DFT results

Task: estimate the DFT (r2SCAN) result for YIr3B2 [P6/mmm] (r2SCAN structure).
Answer: average Fermi velocity 6.14 ×10⁵ m/s

Task: estimate the optB88-vdW//rev-vdW-DF2 result for the (001) facet of θ-CuAl2, Al-terminated, with adsorbed OH (in-plane cell area 1.46 nm²) (remark: not checked against measurements; lies above a mixture of thinner and denser layers in rev-vdW-DF2).
Answer: ΔEf per adsorbate at 2.7 nm^-2 vs. H2O(g) and H2(g), mean -1.60 eV

Task: estimate the rev-vdW-DF2 result for the reaction Ti(CH3CH(CH3)O)* → Ti(CH3C(CH3)O)* + H* on Si-terminated C54-TiSi2(111) (remark: the barrier may be too low, as DFT didn't follow the whole path; the saddle is mainly another motion than the bond's breaking).
Answer: C-H separation at the saddle point for the dissociating bond 2.36 Å, modulus of the imaginary harmonic frequency of the transition structure on a rigid slab 135 cm-1, q_Bader(ads) at the TS 0.53 e and ZPE difference between transition state and initial state -0.21 eV

Task: estimate the transition-state theory on rev-vdW-DF2//r2SCAN+rVV10 result for the reaction SiH2Cl* + H* → SiH2* + HCl(g) (elimination from an adsorbed fragment; the group's Cl leaves with the other site's H, and its Si atom bonds to that site) at two neighbouring rebonded atoms at a step's foot (Si-SiH2Cl and Si-H) on otherwise hydrogen-terminated Si(001) 2x1 surface with rebonded SB-type steps (A = 4.73 nm² per surface cell) (remark: not checked against measurements).
Answer: log10 of the rate coefficient for crossing the barrier, in s⁻¹, at 400 °C -6.0, log10 of the rate coefficient for crossing the barrier, in s⁻¹, at 600 °C -1.6, log10 of the rate coefficient for crossing the barrier, in s⁻¹, at 800 °C 1.1 and log10 of the rate coefficient for crossing the barrier, in s⁻¹, at 1000 °C 3.0

Task: estimate the optB88-vdW//rev-vdW-DF2 result for Me-amd adsorbed on Ni/Si-terminated NiSi(111) (Me-amd: N,N'-dimethylacetamidinate) (remark: the same calculation in rev-vdW-DF2 missed its lab check).
Answer: formation energy referenced to gas-phase CH4, NH3 and H2 2.26 eV

Q: What does HSE06 on r2SCAN+rVV10 geometries give for a free-standing (100) slab of antipolar orthorhombic (Pbca) ZrO2 with 6 cation layers (indexed with a = 10.1 Å, b = 5.3 Å, c = 5.1 Å, slab cell relaxed in plane, per-area values normalized to the as-cut area, no adsorbates) (remark: not checked against measurements; the k-mesh can miss a band edge)?
A: The average bulk-based EA of the two surfaces is 3.16 eV.

Task: estimate the hybrid DFT (HSE06) result for O vacancy in the vicinity of the a-In3GaZn2O8/a-Al2O3 interface (layer: amorphous In3GaZn2O8, distance from interface 2: 6.7 Å, bonded atoms: 4 In) (remark: one site in one model).
Answer: net spin polarization N↑ − N↓ in charge state 0 0.00 μB and shortest In···In separation across the vacancy, charge state 0 2.85 Å

Q: What does DFT (r2SCAN) give for O vacancy in the vicinity of the a-InGa3Zn2O8/a-Al2O3 interface (4.9 Å into the amorphous InGa3Zn2O8 from interface 1, total charge +1, reaction: H in the O vacancy → the vacancy + H on a nearby anion) (remark: one path at one site in one model; only H's modes are counted; not checked against measurements)?
A: The zero-point energy correction to the forward activation energy, with hydrogen is -0.065 eV, the zero-point energy contribution to the forward reaction barrier for deuterium is -0.046 eV, the change in reverse barrier height due to zero-point energy, H case is -0.212 eV, the ZPE(transition state) − ZPE(final state) for deuterium is -0.150 eV, the zero-point energy correction to the reaction energy, with hydrogen is 0.147 eV and the ZPE(final state) − ZPE(initial state), D isotope is 0.104 eV.

Task: estimate the hybrid DFT (HSE06) result for the Br(O) defect in rutile titanium dioxide [P42/mnm] (remark: this method missed its lab check on levels).
Answer: FWHM at 300 K of the luminescence from hole capture by a centre of charge 0 0.64 eV

Task: estimate the rev-vdW-DF2//r2SCAN+rVV10 result for the reaction SiH2Cl* + H* → SiH2* + HCl(g) (elimination from an adsorbed fragment; the group's Cl leaves with the other site's H, and its Si atom bonds to that site) at an atom of a step's edge and the lower terrace's nearest (Si-SiH2Cl and C-H) on otherwise H-covered 4H-SiC(000-1) with bilayer steps (2.62 nm² cell) (remark: not checked against measurements).
Answer: barrier height 2.85 eV and activation energy of the reverse reaction starting from the adsorbed products 1.47 eV

Task: estimate the PBE0-D3(BJ)//ωB97X-D3(BJ) result for dissociative electron capture by gaseous OsO3 to give OsO2⁻ and atomic oxygen (remark: not checked against measurements).
Answer: minimum energy thermochemically required for the reaction at 0 K 3.21 eV

Task: estimate the rev-vdW-DF2 result for an ordered monolayer of the carboxylic acid C3H6O2 (R-COOH → RCOO* + ½ H2, R = ethyl) on bare Mo(110) (4.77 molecules per nm², 1 per cell) (remark: this kind of calculation missed its lab check; a carboxylate has bent over, and binds through its carbon too).
Answer: d_SAM (top uncoated-surface atom to top adsorbate atom, excl. H) 3.8 Å

Q: What does DFT (r2SCAN) give for (Mg, O)-codoped rock-salt GaN with 2.08% of the cations replaced by Mg and 2.08% of the anions by O (no applied stress, one SQS realization with cell contents Ga47MgN47O) (remark: the same calculation in r2SCAN+rVV10 missed its lab check)?
A: The ΔE relative to wurtzite is 906.9 meV per formula unit.

Q: What does r2SCAN+rVV10 give for a free-standing (101) film of 8 cation layers cut from polar orthorhombic (Pca21) HfO2 (polar axis c, at -3% biaxial strain, with 1 × (OH⁻ added on the positive face and H⁺ added on the negative face) per 34 Å² cell) (remark: not checked against measurements; rough, as the bare film leaves this phase)?
A: The total-energy change per pair of compensating surface charges, relative to the bare film, with H2O consumed (negative if favored) is -3.214 eV.

Q: What does ωB97M-V//ωB97X-D3(BJ) give for gas-phase InOI fragmenting into InI and atomic oxygen (remark: not checked against measurements)?
A: The BDE at 0 K is 2.23 eV.

Q: What does r2SCAN+rVV10//rev-vdW-DF2 give for the reaction CH3CHC* → CH2CHC* + H* on Ir(211) (remark: not checked against measurements)?
A: The reaction energy with each species adsorbed separately is -0.70 eV.